Calculated properties

formula & space group & system & functional & formation energy [eV atom⁻¹] \\
\hline
ErPd3Si2 & Imma & - & r2SCAN meta-GGA & -0.82 \\
AlPS & Pnma & - & r2SCAN meta-GGA & -0.74 \\
BaSr$_{2}$La$_{9}$Cu$_{6}$N$_{12}$ & Amm2 & - & r2SCAN meta-GGA & -1.04 \\
CoRhGeO$_{5}$ & P2$_{1}$/c & spin-paired calculation & r2SCAN meta-GGA & -1.27 \\
W35C37 & Cm & - & r2SCAN meta-GGA & -0.07 \\
PbTcO$_{3}$ & C2/c & - & r2SCAN meta-GGA & -1.48 \\
Ca$_{2}$MgMoO$_{6}$ & P2$_{1}$/c & - & DFT (PBEsol) & -2.73 \\
Li$_{2}$GeI$_{4}$ & R$\bar{3}$m & - & r2SCAN+rVV10 & -0.88 \\